Calculated properties

Formula & Space group & System & Method & Remark & Result \\
\hline
cubic carbon & Fd$\bar{3}$m & pair made of a native carbon interstitial and a native carbon interstitial, charge +1, C2h symmetry, local vibrational mode: the highest of 5 found about its light atoms, shared by the defect's C and C & DFT (r2SCAN) & the defect has a further local mode, which wasn't calculated & harmonic frequency 1975 cm⁻¹; harmonic frequency with both ¹²C atoms of the defect replaced by ¹³C 1928 cm⁻¹ \\
amorphous In-Ga oxide (In:Ga = 1:2) & - & Ga atom (bonded to 4 O at 1.81 to 1.95 Å), defect-free, quenched sample 2 & LAK on r²SCAN geometries & such values missed their lab check; a learned potential made the glass & NQCC C_Q for Ga-71 21.3 MHz \\
Mg-doped polar orthorhombic ZrO$_{2}$ (Pca2₁) with Mg on 9.38% of cation sites and charge-compensating vacancies on 4.69% of O sites & - & stress-free, one quasi-random Zr29Mg3O61 cell, single domain, axis 1 the long one and 3 along the polarization as counted from fluorite & DFT-PBEsol & not checked against measurements; a more distorted form of the stress-free polar phase is lower; functionals disagree widely & piezoelectric coefficient e$_{33}$ -0.50 C/m2 \\
amorphous In-Zn mixed oxide with a molar In-to-Zn ratio of 5:1 & - & In atom (bonded to 5 O; 2.44 Å from the defect) at interstitial H (charge +1; as a hydroxyl; nearest metals In at 2.4 Å, In at 2.5 Å, In at 2.6 Å, In at 2.8 Å and In at 3.3 Å) & DFT (r2SCAN) & not checked against measurements; a learned potential made the glass; without the cell's charged background, about 0.2 eV higher per unit of positive charge; with the core hole its sign may differ & In 1s binding energy shift in the initial-state approximation, relative to the In mean in the pristine film 0.26 eV; In 1s BE shift (initial state only, same atom, defective minus pristine) 0.20 eV \\
loss of one Cl atom from adsorbed MoOCl$_{3}$ to the Mo(110) surface, leaving MoOCl$_{2}$* and Cl* & - & - & RPBE//rev-vdW-DF2 & it probably has a faster way to split & reaction barrier measured from the adsorbed reactant 0.17 eV; apparent activation energy relative to the gas-phase reactant -3.01 eV \\
polar o-phase (Pca21) HfO$_{2}$(001) capacitor with LaO-terminated LaNiO$_{3}$(001) top and bottom electrodes shorted together & - & 8 cation planes thick, cubic perovskite LaNiO3 strained to fit the film, abrupt single-domain model, polarization counted from cubic fluorite & spin-polarized r²SCAN+rVV10 on geometries relaxed without spin & the same calculation in HSE06 missed its lab check; the electrode is strained by up to 6.6%; an electrode reconstructed & electron Schottky barrier height with polarization pointing away from the interface 3.33 eV; n-type SBH (polarization into the interface) 3.03 eV; E$_{F}$ − E$_{V}$ at the interface that the polarisation points away from 1.59 eV; p-type Schottky barrier with polarisation pointing towards the interface 1.89 eV \\
Cl-covered Ge(001)-2×1 & - & reaction P(SiH3)3(g) + Cl* → P(SiH3)2* + SiH3Cl(g) (exchange with a surface group; the two bonds swap partners) at a surface Ge atom, 2.56 nm² cell & RPBE//r²SCAN+rVV10 & not checked against measurements & forward reaction barrier from the adsorbed state 1.44 eV; E$_{TS}$ − E(separated reactants) 2.18 eV; E$_{b}$,rev referenced to the adsorbed products 0.65 eV; overall energy barrier including desorption (largest rise from any state to a later one) 2.18 eV \\
a-InGaZnO$_{4}$ (cooling rate 270 K/ps) & - & O atom (bonded to 1 Ga and 3 Zn; 3.18 Å from the defect) at an O vacancy (charge +2; the missing O was bonded to 1 In, 1 Ga and 2 Zn; nearest metals In at 2.4 Å, Zn at 2.4 Å, Ga at 2.6 Å, Zn at 3.0 Å and Zn at 3.2 Å) & LAK on r²SCAN geometries & such values missed their lab check; a learned potential made the glass & ¹⁷O C_Q 2.25 MHz \\
cubic strontium titanate & - & silicon incorporated on the titanium sublattice & r²SCAN with HSE06 band edges + a polaron self-interaction correction & a charge may not be stable; such peaks were too low in GaN & E$_{em}$ (radiative e⁻ capture, initial charge +1) 1.60 eV \\
Al-doped polar orthorhombic ZrO$_{2}$ (Pca2₁) with Al on 6.25% of cation sites and charge-compensating vacancies on 1.56% of O sites & - & clamped to the polar phase's (111) plane at +1% biaxial strain, in its own lowest orientation, one quasi-random Zr30Al2O63 cell & DFT (LDA) & not checked against measurements & calculated bandgap energy (counting any defect levels) 3.55 eV \\
reaction CoCp(CO)* → Co(CO)* + (Cp)* on Al/Co-terminated CoAl(110) & - & - & rev-vdW-DF2 & this method puts whole depositions too far uphill & ΔE$_{r}$ (each adsorbed species calculated separately) 0.93 eV \\
clean In$_{2}$O$_{3}$(111), bixbyite (D5_3) structure & - & reaction InCl3* + NH3(g) → InCl3(NH3)* at a top In atom (originally bonded to 5 O), 1.78 nm² cell & ωB97M-V//r²SCAN+rVV10 & not checked against measurements; a state may be metastable; the last uptake includes an O atom's return to its site & ΔE$_{uptake}$ of the ligand -0.92 eV \\
gaseous AsH2(OH) & - & name: hydroxyarsine & B2GP-PLYP-D3(BJ)//ωB97X-D3(BJ) & not checked against measurements & IE_v 10.42 eV; IE_ad 9.37 eV \\
uncovered Pt(111) substrate & - & one impact of a neutral 14.3 eV Xe atom, incident at 45° from the normal, on a line that passes 1.37 Å from Pt at the top and 0.74 Å from Pt at the top, slab at 0 K, depths below the host's highest atom, negative above it & r²SCAN molecular dynamics & one trajectory, not a mean & depth of the projectile at t = 83.8 fs -1.86 Å; depth of the projectile at t = 91.5 fs -1.80 Å; depth of the projectile at t = 147.8 fs -2.28 Å; depth of the projectile at t = 202.4 fs -3.14 Å; depth of the projectile at t = 238.6 fs -3.74 Å; depth of the projectile at t = 293 fs -4.65 Å \\
isolated system of one neutral helium atom and one neutral oxygen atom & - & lowest electronic state found, relative to the separate atoms & scalar-relativistic PBE0 & not checked against measurements & interaction energy at a separation of 2 Å 0.121 eV; interaction energy at a separation of 2.2 Å 0.046 eV; interaction energy at a separation of 2.4 Å 0.014 eV \\
6-cation-layer unsupported (112) slab of anatase TiO$_{2}$ (space group I41/amd) & - & with 4 H2O taken up on each face per 29 Å² cell & PBEsol on r²SCAN+rVV10 geometries & not checked against measurements; some molecules are loosely bound and turn easily; sensitive to the arrangement of H & absolute value of the vacuum-level discontinuity across the film 0.00 eV \\